DFT results

Formula	Symmetry	Case	Functional	Remark	Result	expt.
Pd6BeSb2	P-62m	(10-10) surface	BEEF-vdW, on RPBE's structures	-	H adsorption energy (BEEF-vdW) -0.14 eV; S adsorption energy (BEEF-vdW) -0.98 eV; hydrogen adsorption energy minus sulfur adsorption energy with the BEEF-vdW functional 0.84 eV	-
rhombohedral Sn4P2S	R-3m, no. 166	-	r²SCAN+rVV10	-	enthalpy of formation -0.14 eV per atom	-
YTa3N6	P21/m	-	HSEsol	-	enthalpy of formation -1.36 eV per atom	-
orthorhombic CsDyCdSe3	Cmcm, no. 63	-	hybrid DFT (HSE06)	4f levels left out	computed band gap 3.07 eV	band gap 2.51 eV (single crystal, (001) face)